DFT results

With HSE, we obtain for the Mg-Ti pair (Mg<sub>Si</sub>–Ti<sub>Si</sub>) in 4H-SiC (most stable geometry for each charge state) (remark: not checked against measurements) a P<sub>min</sub> (q = -1, E<sub>F</sub> at VBM), lowest principal value of the elastic dipole tensor P<sub>ij</sub> (P > 0 for expansion) of 13.3 eV, a median eigenvalue of P<sub>ij</sub> for q = -1 and E<sub>F</sub> = E<sub>v</sub> (positive = lattice expansion) of 20.8 eV and a P<sub>1</sub> in the -1 charge state for E<sub>F</sub> = E<sub>v</sub> (elastic dipole principal values ordered P<sub>1</sub> ≥ P<sub>2</sub> ≥ P<sub>3</sub>, positive for dilatation of the crystal) of 22.1 eV.